Formula, Space group, Case, Theory, Remark, Result
TaMnS4, P2/m, -, r2SCAN+rVV10, -, density of states within about 0.4 eV of the Fermi energy 0.332 states/eV per atom; near-EF spin polarization 50.76 %; maximum zone-centre phonon frequency ω_max of the modelled cell 374.9 cm^-1; maximum local spin moment 3.639 μB
Al₃Pd₂Rh, P-3m1, -, LDA, -, density of states within about 0.4 eV of the Fermi energy 0.437 states/eV per atom; energy relative to the composition-weighted average of RhAl and PdAl in their Pm-3m forms 35.23 meV per atom
Ta₂WZn, P4/mmm, -, PBEsol, -, density of states within about 0.4 eV of the Fermi energy 0.484 states/eV per atom; maximum zone-centre phonon frequency ω_max of the modelled cell 221.2 cm^-1
IrMo₂Rh, P4/mmm, -, LDA, -, density of states within about 0.4 eV of the Fermi energy 0.640 states/eV per atom
Co₃NiSi₈, Pm-3m, "(110) biaxial strain, ε = +1.5%", optB88-vdW, -, density of states within about 0.4 eV of the Fermi energy 0.324 states/eV per atom; strain-induced change in total energy 5.408 meV per atom; mean in-plane stress (negative in compression) 4.247 GPa
Ge₄HfNb₂V₄Zr, I4mm, -, HSE06, -, density of states within about 0.4 eV of the Fermi energy 0.341 states/eV per atom
ordered Al₀.₅In₀.₅Te, Cm, -, r²SCAN, -, density of states within about 0.4 eV of the Fermi energy 0.184 states/eV per atom
AgGaZr, P6₃/mmc, -, r2SCAN+rVV10, -, density of states within about 0.4 eV of the Fermi energy 0.647 states/eV per atom
PdAl, R-3m, -, LAK, -, density of states within about 0.4 eV of the Fermi energy 0.316 states/eV per atom
Sr2Sn2AsP, Pm, -, r²SCAN, -, density of states within about 0.4 eV of the Fermi energy 0.413 states/eV per atom; maximum zone-centre phonon frequency ω_max of the modelled cell 250.3 cm^-1
AgCa₂In₄Pt, Amm2, -, HSE06, -, density of states within about 0.4 eV of the Fermi energy 0.304 states/eV per atom; energy relative to the composition-weighted average of CaPtIn₂ and CaAgIn₂ in their Cmcm forms 12.53 meV per atom
Al₂Ir₆Zn₃Zr, Immm, "(100) in-plane biaxial strain of +1.5%, no out-of-plane cell relaxation", r²SCAN, -, density of states within about 0.4 eV of the Fermi energy 0.226 states/eV per atom; strain-induced change in total energy 10.43 meV per atom; mean in-plane stress (negative in compression) 7.516 GPa
Ca₃Cu₂Mg, P4/mmm, -, r²SCAN, -, density of states within about 0.4 eV of the Fermi energy 0.698 states/eV per atom; maximum zone-centre phonon frequency ω_max of the modelled cell 210.3 cm^-1
C₂Ir, Immm, -, r²SCAN, -, density of states within about 0.4 eV of the Fermi energy 0.335 states/eV per atom; maximum zone-centre phonon frequency ω_max of the modelled cell 1509 cm^-1
P₆Re₂V₃W, P-31m, -, r²SCAN, -, density of states within about 0.4 eV of the Fermi energy 0.445 states/eV per atom; maximum zone-centre phonon frequency ω_max of the modelled cell 456.4 cm^-1; energy relative to the composition-weighted average of VWP₂ and VReP₂ in their P-3m1 forms -9.319 meV per atom
C₃Cr₄NTi₄, I4mm, -, PBEsol, -, density of states within about 0.4 eV of the Fermi energy 0.410 states/eV per atom
Ag₅Zr, P4/mmm, -, PBEsol, -, density of states within about 0.4 eV of the Fermi energy 0.494 states/eV per atom
C₆Hf₂Ta₃V, P-3m1, -, PBEsol, -, density of states within about 0.4 eV of the Fermi energy 0.321 states/eV per atom; Voigt–Reuss–Hill shear modulus 215.5 GPa; isotropic Young's modulus in the Voigt–Reuss–Hill (VRH) scheme 523.1 GPa; stiffness matrix element C11 580.3 GPa; stiffness matrix element C12 147.4 GPa; stiffness matrix element C13 185.0 GPa
Sc3BiSbTe, C2/c, -, HSE06, -, density of states within about 0.4 eV of the Fermi energy 0.360 states/eV per atom; energy relative to the composition-weighted average of Sc₃Sb₂Te and Sc₃Bi₂Te in their Immm forms 0.184 meV per atom
AgAuHf₈Rh₂, I4/mmm, -, LDA, -, density of states within about 0.4 eV of the Fermi energy 0.635 states/eV per atom
PdTeSe, P3m1, -, WC, -, density of states within about 0.4 eV of the Fermi energy 0.449 states/eV per atom
AgMo₄, P-1, -, HSE06, -, density of states within about 0.4 eV of the Fermi energy 0.716 states/eV per atom
AgPdSc, Fmm2, -, r²SCAN, -, density of states within about 0.4 eV of the Fermi energy 0.514 states/eV per atom
Co₂FeGa₄, I4/mmm, -, r²SCAN, doubtful, density of states within about 0.4 eV of the Fermi energy 0.353 states/eV per atom; near-EF spin polarization -40.23 %; maximum zone-centre phonon frequency ω_max of the modelled cell 311.0 cm^-1; maximum local spin moment 1.990 μB